Sc3InN4 in Fmmm | PBEsol | energy relative to the Pmmm ordering: 2.245 meV/atom
Ru5Pt3 in Pmm2, +2% uniaxial strain along [100] | PBE | unit cell dimension a: 2.810 Å | unit cell dimension b: 4.357 Å | c-axis length: 9.537 Å | calculated density: 15.51 g/cm^3 | avg. NN distance rNN: 2.684 Å | smallest first-neighbour distance of platinum: 2.678 Å
ZrSiC2 in R3m | AM05 | average electron effective mass: 0.50 m_0
GaB5N3P3 in P3m1, at p = 3 GPa | r²SCAN+D3(BJ) | density of states within about 0.4 eV of the Fermi energy: 0.092 states/eV per atom
Cd2MnTe3 in Cm | PBEsol+U | highest spin moment of any atom: 4.487 μB
CdCoSeTe in Cm | PET-OMat-S (machine-learned potential) | θD from the mean sound velocity: 160.8 K
In5As3Sb2 in R3m | MACE-MPA-0+D3(BJ) (machine-learned potential) | atomic volume: 31.1 A^3/atom
Ta3VS10 in P4mm, at the lattice parameters of Ta3NbS10 | PBE | calculated VBM–CBM gap: 0.00 eV